ordered InAs0.4Sb0.6 (#8), tin atom occupying an antimony lattice site (site 2 of 3), 1 of 9 replaced by HSE06 hybrid DFT => calculated E_gap (HOMO-LUMO) 0.000 eV
Ag3PSe4 (#31), palladium atom occupying a phosphorus lattice site, 1 of 4 replaced by HSE06 hybrid DFT => calculated E_gap (HOMO-LUMO) 0.000 eV
Li2B4O7 (I41cd), As substituting for O (site 3 of 4), 1 in 28 by DSH => calculated E_gap (HOMO-LUMO) 4.590 eV, total magnetization of the cell 1 Bohr magnetons, largest on-site spin moment 0.257 Bohr magnetons
chalcopyrite AgGaSe2, lead atom occupying a gallium lattice site, 1 of 8 replaced by DFT (PBEsol) => calculated E_gap (HOMO-LUMO) 0.000 eV
HgO (P3221), Au substituting for Hg, 1 in 12 by HISS => calculated E_gap (HOMO-LUMO) 1.941 eV, total magnetization of the cell 1 Bohr magnetons, largest on-site spin moment 0.460 Bohr magnetons
WMoS2Se2 (#31), scandium atom occupying a tungsten lattice site, 1 of 4 replaced by TPSSh (remark: doubtful: the moment doesn't fit the electron count, so bands are partly filled on this k-mesh) => calculated E_gap (HOMO-LUMO) 0.000 eV, total magnetization of the cell 2 Bohr magnetons, largest on-site spin moment 0.402 Bohr magnetons
Ga7As2Sb5 (#8), neutral antisite antimony on the gallium sublattice (site 6 of 7), supercell size: 42 atoms by HSE06 hybrid DFT => calculated E_gap (HOMO-LUMO) 0.000 eV, total magnetization of the cell 0.000 Bohr magnetons, largest on-site spin moment 0.000 Bohr magnetons
ZrTiSi2Se2 (#99), neutral zirconium vacancy, supercell size: 48 atoms by HSE06 hybrid DFT => calculated E_gap (HOMO-LUMO) 0.000 eV
In8Te4Se3S (#156) by DFT-LDA => calculated E_gap (HOMO-LUMO) 0.028 eV
Ge7SSe5Te (#8), chlorine atom occupying a selenium lattice site (site 4 of 5), 1 of 15 replaced by DFT (PBEsol) => calculated E_gap (HOMO-LUMO) 0.000 eV
MgInBi intermetallic (#216), neutral interstitial bismuth, supercell size: 24 atoms by HSE06 hybrid DFT => calculated E_gap (HOMO-LUMO) 0.000 eV
Nb3Al2C (P4132), N substituting for C, 1 in 4 by DFT (PBEsol) => calculated E_gap (HOMO-LUMO) 0.000 eV
indium gallium aluminum arsenide In3GaAl4As8 (#8), silicon atom occupying an indium lattice site (site 3 of 3), 1 of 6 replaced by HSE06 hybrid DFT => calculated E_gap (HOMO-LUMO) 0.000 eV
GaAl3N3P (Cm), Si substituting for Ga, 1 in 4 by mBEEF => calculated E_gap (HOMO-LUMO) 0.000 eV
Sb4Te2Se (#12), chlorine atom occupying a tellurium lattice site (site 1 of 2), 1 of 12 replaced by HSE06+D3(BJ) => calculated E_gap (HOMO-LUMO) 0.000 eV
Ge5Si (P21), N substituting for Ge (site 2 of 5), 1 in 20 by DFT (PBEsol) => calculated E_gap (HOMO-LUMO) 0.000 eV
Al3AsSb2 (#186), neutral aluminum vacancy (next to 3 As and 1 Sb), supercell size: 48 atoms by DFT (PBEsol) (remark: doubtful: the moment doesn't fit the electron count, so bands are partly filled on this k-mesh) => calculated E_gap (HOMO-LUMO) 0.000 eV
HfZrS3Te (#10) by DFT-LDA => calculated E_gap (HOMO-LUMO) 0.000 eV
hafnium platinum silicide HfPtSi (#62), niobium atom occupying a hafnium lattice site, 1 of 8 replaced by vdW-DF3-opt1 => calculated E_gap (HOMO-LUMO) 0.000 eV
lead selenide PbSe2 (#140) by HSE06 hybrid DFT => calculated E_gap (HOMO-LUMO) 0.171 eV
tungsten molybdenum vanadium telluride WMo2VTe8 (#187), antimony atom occupying a tungsten lattice site, 1 of 4 replaced by DFT-LDA (remark: doubtful: the moment doesn't fit the electron count, so bands are partly filled on this k-mesh) => calculated E_gap (HOMO-LUMO) 0.000 eV
InAl5AsSb5 (P3m1), Pb substituting for Al (site 1 of 5), 1 in 20 by DD-r2SCANH => calculated E_gap (HOMO-LUMO) 0.000 eV
Ga2Al4N3P3 (P3m1) by DFT-LDA => calculated E_gap (HOMO-LUMO) 0.000 eV
mcbirneyite (Cu3V2O8), boron atom occupying a copper lattice site (5-fold site), 1 of 6 replaced by HISS => calculated E_gap (HOMO-LUMO) 2.187 eV, total magnetization of the cell 4 Bohr magnetons, largest on-site spin moment 0.803 Bohr magnetons